r²SCAN+rVV10 predicts that a surface Zn atom (bonded to 3 S, and to Cl of the adsorbate; 2.1 Å below the adsorbate-free surface's top heavy atom) beside reacted HfCl4 (turned into Cl4H2HfS (with H2S from the slab, on S and Zn)) on zinc-blende ZnS(110), with one H2S for each top Zn, a third of them split into SH and H (coverage 0.82 per nm²) (remark: the surface is metastable, as it has a lower form; other products may be lower) has a minimum bond distance r_min(Zn–S) of 2.28 Å, a length of the longest zinc–sulfur bond of 2.33 Å and a Zn–Cl bond length to the adsorbate of 2.44 Å.